When MnCO3 (R-3c) (on the lattice of ZnCO3) is calculated with DFT (PBE), the net spin moment is 1.00 μB per atom.
We ran PBE+U on Gd2LaNi13C2 (P6/mmm) and found that its net spin moment is 0.66 μB per atom.
When ReCu2Cl6 (R-3) is calculated with DFT (PBEsol) (remark: not the ground state), the net spin moment is 0.33 μB per atom.
When Fe4PtNi3 (P4/mmm) is calculated with r2SCAN meta-GGA, the net spin moment is 1.72 μB per atom.
When MnAs (P63/mmc) (started as P63/mmc) is calculated with optB88-vdW, the net spin moment is 1.35 μB per atom. As measured, it has a saturation moment per atom of 1.7 μB (NiAs type, extrapolated to 0 K, magnetization).
When CoSe2 (Pa-3) (on the lattice of CoTe2) is calculated with DFT (PBE), the net spin moment is 0.33 μB per atom.
When RbNi2O3 (P-1) is calculated with r2SCAN meta-GGA, the net spin moment is 0.14 μB per atom.
When CoTi2O4 (Fd-3m) is calculated with PBE+U, the net spin moment is 0.19 μB per atom.